{"compound": "P2O5-SiO2 glass with an atomic ratio Si:P of 8:1 (model composition Si32P4O74)", "system": "one N2 molecule, site of lowest insertion energy in one supercell, nearest atom of the unperturbed glass 2.99 Å from its center, tightest contact N–O 2.92 Å", "method": "rev-vdW-DF2 on r²SCAN+rVV10 geometries", "remark": "not checked against measurements; the glass is a bond-switching model", "gas insertion energy E_ins (w.r.t. the free gas, negative for binding) [eV]": -0.18}
{"compound": "a-Si2N2O", "system": "one He atom, site of lowest insertion energy in one supercell, nearest atom of the unperturbed glass 2.75 Å from its center, tightest contact He–O 2.76 Å", "method": "PBE0-D3(BJ) on r²SCAN+rVV10 geometries", "remark": "not checked against measurements; a learned potential made the glass", "gas insertion energy E_ins (w.r.t. the free gas, negative for binding) [eV]": -0.02}
{"compound": "TaC", "space_group": "Fm-3m", "system": "N trapped at a vacancy of C, N neighboring 6 Ta, incl. C vacancy formation, μ_N from N2(g), μ_C from pure C", "method": "r²SCAN+rVV10 on rescaled r²SCAN geometries", "remark": "not checked against measurements", "solution energy without ZPE correction [eV]": -0.91, "ZPE-corrected solution energy (ZPE from r2SCAN) [eV]": -0.91}
{"compound": "organosilicate glass (SiCOH) with one methyl group to each Si (modelled as Si22C22O33H66)", "system": "one CO molecule, at one cell's lowest site, centred 2.7 Å from the nearest atom of the undisturbed glass, closest contact O to H 2.52 Å", "method": "rev-vdW-DF2 on r²SCAN+rVV10 geometries", "remark": "not checked against measurements; the glass is a bond-switching model", "gas insertion energy E_ins (w.r.t. the free gas, negative for binding) [eV]": -0.23}